DFT results

Li₂H₆SeSO₁₀ (P1) / DFT (PBEsol) (remark: doubtful) / hole effective mass (harmonic mean over directions) 4.205 m0
zinc-blende InP, (001) biaxial strain, ε = -1% / SCAN / hole effective mass (harmonic mean over directions) 0.134 m0 [observed: unstrained InP (F-43m): hole mass 0.6 m_e (298 K, density-of-states)]
ordered Mg₀.₂₅Zn₀.₇₅O (P3m1), (0001) biaxial strain, ε = -1.6% / GLLB-SC / hole effective mass (harmonic mean over directions) 0.985 m0
ordered Si₁.₅Ge₁.₅N₄ (Pm), (001) biaxial strain, ε = -2.25% / r2SCAN meta-GGA (remark: doubtful) / hole effective mass (harmonic mean over directions) 7.615 m0
Cs2NaLaCl6 (P4/mmm), at 4 GPa / DFT-LDA (remark: doubtful) / hole effective mass (harmonic mean over directions) 3.094 m0
TlO₄Cl (F4̄3m), (001) biaxial strain, ε = +3% / DFT-LDA (remark: doubtful) / hole effective mass (harmonic mean over directions) 2.148 m0
SnSi₂O₆ (C222) / r2SCAN meta-GGA / hole effective mass (harmonic mean over directions) 1.954 m0
ordered InCl₀.₅I₀.₅ (Amm2) / LDA (VWN) / hole effective mass (harmonic mean over directions) 0.337 m0
Sn2S3Se (P3m1), +0.5% biaxial strain in the (0001) plane / optB88-vdW (remark: doubtful) / hole effective mass (harmonic mean over directions) 0.812 m0
YGa₂N₃ (C2/c), fixed YSc₂N₃ cell / DFT (PBEsol) (remark: doubtful) / hole effective mass (harmonic mean over directions) 0.754 m0
TiSiO₄ (Cmmm) / DFT-LDA / hole effective mass (harmonic mean over directions) 1.786 m0
CuAu-ordered Al₀.₅In₀.₅As, (001) biaxial strain, ε = +2.4% / DFT (PBEsol) / hole effective mass (harmonic mean over directions) 0.100 m0 / elastic strain energy 7.690 meV per atom / mean in-plane stress σ∥ (positive = tensile) 1.987 GPa
Rb4HCl3 (I4/mmm) / DFT (PBEsol) / hole effective mass (harmonic mean over directions) 2.379 m0 / ΔE vs. P4/mmm order -0.011 meV per atom
GaAl5As6 (Pmm2) / DFT (PBE) / hole effective mass (harmonic mean over directions) 0.200 m0
La2ScInO6 (P21/c), -1.2% biaxial strain in the (001) plane / vdW-DF-C09 / hole effective mass (harmonic mean over directions) 1.166 m0
HfGeO₄ (P4̄m2), fixed HfSnO₄ cell / vdW-DF-C09 / hole effective mass (harmonic mean over directions) 1.642 m0
LuGaYN3 (Imm2), at 6 GPa / DFT (PBE) / hole effective mass (harmonic mean over directions) 0.472 m0
ordered Rb₀.₅Li₀.₅Te₀.₂₅Se₀.₇₅ (P3m1), under 0.5 GPa pressure / PBE+D3(BJ) (remark: doubtful) / hole effective mass (harmonic mean over directions) 1.109 m0
LuInO3 (R-3c) / SCAN / hole effective mass (harmonic mean over directions) 0.798 m0
CaZnO₂ (R3m), R3m atomic arrangement with 38% mixed pairs / r2SCAN meta-GGA (remark: doubtful) / hole effective mass (harmonic mean over directions) 1.277 m0
BN (Fmm2), -2% uniaxial strain along [010] / rev-vdW-DF2 / hole effective mass (harmonic mean over directions) 0.920 m0 / elastic strain energy 0.528 meV per atom / uniaxial tensile stress (negative in compression) -0.780 GPa
alpha-cristobalite SiO₂ (P4₁2₁2), +2.4% [100] uniaxial strain, lateral dimensions fixed / DFT (PBE) / hole effective mass (harmonic mean over directions) 1.676 m0
SbFeO₃ (R3m), +1.5% [0001] uniaxial strain, lateral dimensions fixed / r2SCAN+rVV10 / hole effective mass (harmonic mean over directions) 1.409 m0 / largest local spin magnetic moment μ_spin 3.980 Bohr magnetons
Pb2SiO4 (I4/mmm) / RPBE / hole effective mass (harmonic mean over directions) 0.886 m0